Calculations on Sn2Ag3AuIn2Bi2 (P3m1) with r²SCAN+D3(BJ)-ATM yield a density of states within about 0.4 eV of the Fermi level of 0.379 states/eV per atom.
Calculations on ThSiSe (I4/mmm) with r²SCAN+rVV10 (remark: doubtful) yield a density of states within about 0.4 eV of the Fermi level of 0.161 states/eV per atom.
With DFT-PBEsol, we obtain for the Al_Fe defect in FeNi6Ag intermetallic (P4/mmm) (substitution level 1/4) a density of states within about 0.4 eV of the Fermi level of 1.077 states/eV per atom, a spin polarisation near the Fermi level of -47.89 %, a net spin moment of the cell of 20.34 μB and a largest spin moment on one atom of 2.763 μB.
Calculations on the Ca_i^{0} defect in Ca2Rh3NiGa4 intermetallic (P-4m2) (supercell size: 30 atoms) with DFT-r2SCAN yield a density of states within about 0.4 eV of the Fermi level of 0.406 states/eV per atom.
Calculations on the Ca_La defect in lanthanum bismuth oxide (La2BiO2) (I4/mmm) (substitution level 1/10) with r²SCAN+SOC yield a density of states within about 0.4 eV of the Fermi level of 0.170 states/eV per atom.
With optB88-vdW, we obtain for tantalum niobium tungsten sulfide (TaNb2WS8) (R3m) a density of states within about 0.4 eV of the Fermi level of 0.533 states/eV per atom.
With SG4, we obtain for cobalt hafnium zirconium silicide (Co6Hf2ZrSi6) (C2/m) a density of states within about 0.4 eV of the Fermi level of 0.553 states/eV per atom.
With HISS, we obtain for the C_i^{0} defect in hafnium vanadium antimonide (Hf6VSb2) (P31m) (supercell size: 27 atoms) a density of states within about 0.4 eV of the Fermi level of 0.498 states/eV per atom.
With DFT-r2SCAN, we obtain for the Ni_Co defect in Sc3CoIn intermetallic (P6_3/mmc) (substitution level 1/6) a density of states within about 0.4 eV of the Fermi level of 0.773 states/eV per atom.
With MGGAC, we obtain for the Vac_Mo^{0} defect in VMoMn4 intermetallic (F-43m) (supercell size: 24 atoms) a density of states within about 0.4 eV of the Fermi level of 1.239 states/eV per atom.
Calculations on the V_Sr^{0} defect (site 1 of 2) in strontium nickel germanide (Sr2NiGe) (R3m) (supercell size: 28 atoms) with DFT-PBEsol yield a density of states within about 0.4 eV of the Fermi level of 0.856 states/eV per atom.
With DFT-r2SCAN, we obtain for Ta2NbRu3GeSi2 (Amm2) a density of states within about 0.4 eV of the Fermi level of 0.586 states/eV per atom.
Calculations on a neutral B vacancy in UB2 (P6/mmm) (36-atom cell) with r²SCAN+D4 yield a density of states within about 0.4 eV of the Fermi level of 1.023 states/eV per atom.
Calculations on Ni3PdB2 (Pm) with BEEF-vdW yield a density of states within about 0.4 eV of the Fermi level of 0.509 states/eV per atom.
With WC, we obtain for the Au_Ni defect (3-fold site) in titanium niobium nickel germanide (Ti4NbNi3Ge4) (Pm) (substitution level 1/6) a density of states within about 0.4 eV of the Fermi level of 0.699 states/eV per atom.
With HSE06+D3(BJ), we obtain for a neutral Se interstitial in Mo3VS5Se3 (P3m1) (36-atom cell) a density of states within about 0.4 eV of the Fermi level of 0.063 states/eV per atom, a spin polarisation near the Fermi level of 15.57 %, a net spin moment of the cell of 3.116 μB and a largest spin moment on one atom of 1.168 μB.